compound; symmetry; system; functional; remark; r2SCAN BTE lattice thermal conductivity at 500 K, averaged over x, y and z [W m-1 K-1]; r2SCAN BTE phonon thermal conductivity κph in the direction of poorest heat conduction at 500 K [W m-1 K-1]; lattice thermal conductivity anisotropy ratio κ_max/κ_min at 500 K (BTE, r2SCAN); isotropically averaged lattice contribution to the thermal conductivity at 500 K for a crystallite size of 50 nm (Boltzmann equation, r2SCAN functional) [W m-1 K-1]
Ba2MnTe3; Pnma; temperature: 500, grain: 50; Boltzmann equation in r2SCAN; without scattering by spins; 0.73; 0.59; 1.67; 0.590